DFT results

According to HSE06 ΔSCF, an added As atom (bonded to 3 Si at 2.39 to 2.42 Å; 0.5 Å into the Si from the interface) at a Si dangling bond (backed by three Si, a model of the Pb1 centre) with As in place of the Si (charge 0; 0.5 Å into the Si from the interface) in a stack of SiO2 on Si(001) (remark: atoms' shifts narrowly missed their lab check; one small model of the interface) has a difference of the As 3d binding energy from that of gaseous AsH3 (the solid's counted from the valence band maximum of Si, and the gas's from the vacuum level) of -8.21 eV.